Simulation summary

Q: What does r²SCAN give for a near-interface Ga vacancy, SiO$_2$ on the polar faces of GaN (5.9 Å deep in GaN from interface 1, the Ga-polar (0001) face of GaN in contact with SiO$_2$, 4-fold N coordinated) (remark: one site in one model; shallow levels aren't counted; the defect moves or rebonds away from this site)?
A: The energetically favoured charge state with E$_F$ at the top of the GaN valence band is 3 e and the favored charge state under n-type-limit conditions, E$_F$ = E$_C$ of GaN is -3 e.